Simulation summary

When Te$_{\mathrm{O}}$ in β-Ga$_{2}$O$_{3}$ (on O bonded to 3 Ga at 1.91 Å on average, magnetization 0 μB per cell at charge +2 and 1 μB per cell at charge +1) is calculated with DD-r²SCAN (remark: one charge is never the lowest (negative U)), the transition level ε(2+/+) measured from the VBM is 2.91 eV and the transition level ε(2+/+) measured down from the CBM is 2.63 eV.

When N on O's site next to a vacancy of In in bixbyite In2O3 (Ia-3) (in its lowest form at each charge) is calculated with DD-r²SCAN (remark: its two charges lie on unlike sites or axes; not checked against measurements), the transition level ε(4+/2+) measured from the VBM is 1.28 eV, the pressure coefficient of the (+4/+2) transition level relative to the valence band maximum is -26 meV/GPa and the rate of change with pressure of E$_{C}$ − E$_{T}$ for the (+4/+2) level is 62 meV/GPa.

When Cu$_{\mathrm{Si}}$ in sinoite (Si$_{2}$N$_{2}$O) (global-minimum configuration found for each charge state) is calculated with DFT-HSE06 (remark: not checked against measurements), the transition level ε(−/2−) measured from the VBM is 2.58 eV, the pressure coefficient of the (-1/-2) transition level relative to the valence band maximum is 34 meV/GPa and the rate of change with pressure of E$_{C}$ − E$_{T}$ for the (-1/-2) level is 24 meV/GPa.

When B$_{\mathrm{i}}$ in tungsten oxide (WO$_{3}$) (#14) is calculated with DFT-HSE06 (remark: a lower state may be missing; a less sure level; not converged with the cell's size; the host's gap is unsure; this method missed its lab check), the transition level ε(3+/2+) measured from the VBM is 2.23 eV and the transition level ε(3+/2+) measured down from the CBM is 0.87 eV.

We ran DFT-HSE06 on V$_{\mathrm{O}}$ in cubic Y$_{2}$O$_{3}$ (global-minimum configuration found for each charge state) (remark: not checked against measurements) and found that its transition level ε(2+/+) measured from the VBM is 3.05 eV, its pressure coefficient of the (+2/+1) transition level relative to the valence band maximum is -15 meV/GPa and its rate of change with pressure of E$_{C}$ − E$_{T}$ for the (+2/+1) level is 44 meV/GPa.

We ran DFT-HSE06 on interstitial H in rutile TiO2 (P42/mnm) (remark: the host's gap is unsure; not checked against measurements) and found that its transition level ε(+/0) measured from the VBM is 3.19 eV and its donor ionization energy (+/0) is 0.22 eV.

We ran DFT-HSE06 on nitrogen-doped penta-PdS$_{2}$ monolayer, nitrogen on the sulfur site, free-standing (remark: a charge is only barely stable; such values missed their lab check) and found that its transition level ε(+/0) measured from the VBM is 0.08 eV, its donor ionization energy (+/0) is 2.10 eV and its absolute (+1/0) transition level (vacuum level = 0) is -6.12 eV.

We ran DFT-HSE06 on C on Sb's site in free-standing monolayer antimonene (buckled honeycomb) (remark: such values missed their lab check) and found that its transition level ε(+/0) measured from the VBM is -0.18 eV, its donor ionization energy (+/0) is 1.98 eV, its absolute (+1/0) transition level (vacuum level = 0) is -5.42 eV, its acceptor ionization energy (0/−) is 1.52 eV, its transition level ε(0/−) measured down from the CBM is 0.28 eV and its absolute (0/-1) transition level (vacuum level = 0) is -3.72 eV.